DFT results

Compound & Space group & Case & Functional & Remark & Result \\
\hline
HfWS2Se2 & P3m1 & 1 + 1 superlattice & PBE+D3(BJ) & - & N(E) within ~0.4 eV of EF 0.202 states/eV per atom \\
WSSe & - & two-dimensional (2D) nanosheet & PBE+D3(BJ) & doubtful & IP 5.77 eV \\
SnBiSbTe4 & - & two-dimensional (2D) nanosheet & HSE06@PBE & doubtful & IP 5.00 eV \\
Fe2CoNi & P4/mmm & - & PBE & - & lattice constant a 2.530 Å; lattice parameter c 7.077 Å; mass per unit volume 8.409 g/cm3; nearest-neighbor distance averaged over all atoms 2.512 Å; mean separation ⟨d⟩ between cobalt and its 12 closest neighbors 2.516 Å \\